Calculated properties

aqueous Zr–N bond cleavage by HF and H3O⁺ in the Zr(OH)3-NH2 cluster model of an oxidized zirconium nitride surface, 1 M pre-complexed etchant, +3 explicit H2O, new metal-ligand bond forms first by PBE0-D3(BJ)/SMD//B3LYP-D4 (remark: this method missed its lab check; the change with temperature is unreliable; the metal has fewer neighbors than in many solids, so may react far more easily than its film; the metal may hold too few waters; ωB97M-V's barriers on metals are below measured ones) → log10 of the Eyring rate per bond in s⁻¹ (80 °C, 1 mol/L of preassociated etchant) 5.4
aqueous cleavage of the Si-O bond of Si(CH2SiH3)(OH)2-OSiH3 (a cluster model of a low-k film or a silane's monolayer) by water, associative pathway in pure water, 3 extra explicit H2O by r²SCAN-D4/SMD//B3LYP-D4 (remark: this method missed its lab check; the change with temperature is unreliable) → log10 of the Eyring rate per bond in s⁻¹ (80 °C, in pure water) -1.7, log10 of the Eyring rate per bond in s⁻¹ (160 °C, in pure water) -0.9
the aqueous cleavage of the Si-F bond of Si(OH)3-F by water, 3 further explicit waters, in pure water, associative path by DLPNO-CCSD(T)/CBS//B3LYP-D4 plus ωB97M-V/SMD solvation (remark: this method missed its lab check; the change with temperature is unreliable) → log10 of the Eyring rate per bond in s⁻¹ (80 °C, in pure water) -1.7, log10 of the Eyring rate per bond in s⁻¹ (160 °C, in pure water) -0.7
the aqueous cleavage of the Si-O bond of Si(CH3)3-OSiH3 (a cluster model of a low-k organosilicate) by H2SO4, 3 further explicit waters, etchant at 1 mol/L, its parts already together, direct path with no adduct by LC-ωPBE-D3(BJ)/SMD//B3LYP-D4 (remark: this method missed its lab check; the change with temperature is unreliable) → log10 of the Eyring rate per bond in s⁻¹ (80 °C, 1 mol/L of preassociated etchant) -2.2, log10 of the Eyring rate per bond in s⁻¹ (160 °C, 1 mol/L of preassociated etchant) -0.9